crystal, case, theory, remark, equilibrium charge state (E_F at the VBM of bixbyite-phase In₂O₃) [e]
H-decorated N_O defect in the near-interface region of a-Al₂O₃ on bixbyite In₂O₃(001), 2.5 Å past interface 1 into the bixbyite In₂O₃, TASK, one site in one model; shallow levels aren't counted; the passivant doesn't stay bonded at the defect; includes a wider rearrangement of the stack; a more oxidized form may be more stable; its depth differs with its charge, 6